{"formula": "amorphous hydrogenated silicon carbonitride (a-SiCN:H) containing 39 at.% hydrogen (Si36N22C28H54 model)", "case": "reaction Si-N + HCl → Si-Cl + H-N of one molecule with one Si-N bond, at one 1.77 Å bond picked as typical, with the attacked Si bonded to 1 N and 3 C, and the leaving N to 3 Si at angles of 113° and 119° to the bond, in the product", "xc": "r2SCAN+rVV10", "remark": "the glass is a bond-switching model", "Bader charge of the attacked Si [e]": 2.73, "Bader charge of the leaving N [e]": -2.01, "Bader charge of the molecule's Cl [e]": -0.76, "Bader charge of the transferred H [e]": 0.45}